monoclinic In6P5As(010) surface [Cm], d_slab = 6.3 Å | PBEsol | mean NN distance: 2.534 Å | extent of the slab's atomic coordinates along the surface normal: 4.636 Å | shortest nearest-neighbor distance: 2.509 Å
Pt2GeSi, slab model of the (100) surface, thickness ≈ 7 Å, indices referred to the ordered cell, Sn substituted for the outermost Ge | LDA | mean NN distance: 2.415 Å | thickness between the outermost atoms: 6.319 Å | first-neighbor distance from a substitutional site to the film's host atoms: 2.683 Å
Nb [Im-3m], (110) surface, 4.7 Å film | PBE | mean NN distance: 2.699 Å | extent of the slab's atomic coordinates along the surface normal: 2.135 Å | shortest nearest-neighbor distance: 2.699 Å
tetragonal SrCuNiAs2(100) surface [I-4m2], d_slab = 6.2 Å | PBEsol | mean NN distance: 2.495 Å | extent of the slab's atomic coordinates along the surface normal: 4.510 Å | shortest nearest-neighbor distance: 2.297 Å